DFT results

rutile TiO2 with 1 Ti replaced by Zn and 2 O by F in a supercell of 16 formula units, most stable configuration found, fully relaxed, C2/m symmetry, ideal rutile axes, a ≤ b | r2SCAN+rVV10 (remark: not checked against measurements) | lattice constant a 4.598 Å | lattice constant b 4.598 Å | lattice constant c 2.957 Å | volume per formula unit 31.25 Å³ | largest deviation of a cell angle from 90° 0.7 degrees
Ru(0001), with a quarter layer of O in hcp hollows (2×2), band of the C-C stretch of CH bonded to two C and Pt (mixed with the bend of CH bonded to two C and Pt; C-C stretch of CH3 bonded to C; the 3rd highest in wavenumber of 3 such; one mode per cell) at the reacting site after the step Pt(MeCp)Me3 → Pt(MeCp)Me2* + Me*, 1.0 nm² cell | rev-vdW-DF2 (remark: not checked against measurements; the product may have lower forms) | infrared intensity (per cell, field normal to the surface) 1.0 km/mol
SiH3(NiPr2) on Ge(100)(2×1) with a single OH and a single H on each dimer, the OH groups aligned on one side of the row, associative (non-dissociative) adsorption at 0.78 nm⁻² | r2SCAN+rVV10 (remark: at best metastable, as a reacted form is lower in r2SCAN+rVV10) | deformation energy of the surface 0.09 eV | deformation energy of the adsorbate 0.06 eV | interaction energy of the deformed adsorbate and surface -0.90 eV | nonlocal dispersion term of the adsorption energy -0.44 eV
amorphous In-Ga oxide (In:Ga = 1:1), In atom (bonded to 6 O; 3.43 Å from the defect) at interstitial H (charge +1; as a hydroxyl; nearest metals Ga at 2.5 Å, In at 2.6 Å, In at 2.9 Å, Ga at 3.1 Å and Ga at 3.2 Å) | r2SCAN meta-GGA (remark: such values missed their lab check, which had only other elements; a learned potential made the glass) | quadrupole coupling C_Q of ¹¹⁵In 207 MHz | field-gradient asymmetry η 0.41